Simulation summary

Compound  System  Method  Remark  Result
the reaction Al(C2H5)(acac)* → Al(acac)* + C2H5* on Al/Ru-terminated RuAl(110)  acac: acetylacetonate  rev-vdW-DF2  -  aluminum-carbon distance in the activated complex (bond being broken) 2.46 Å; rigid-slab imaginary frequency at the first-order saddle point, given as a positive number 136 cm⁻¹; net Bader charge of the adsorbate at the transition state 0.78 e; zero-point vibrational energy correction to the forward reaction barrier 0.06 eV
the reaction Al(CH3)2Cl* → Al(CH3)Cl* + CH3* on Al-terminated Al3Ta(110) precovered with 15.1 F per nm²  1.4 nm² cell  rev-vdW-DF2  the layer has a lower arrangement that the search missed; the saddle has no imaginary mode on a rigid slab; the surface itself rearranges; counts from the reactant's rearranged layer; the search may have missed a lower arrangement of the layer; may include a further rebuilding of the surface  aluminum-carbon distance in the activated complex (bond being broken) 2.28 Å; net Bader charge of the adsorbate at the transition state 0.17 e; zero-point vibrational energy correction to the forward reaction barrier 0.01 eV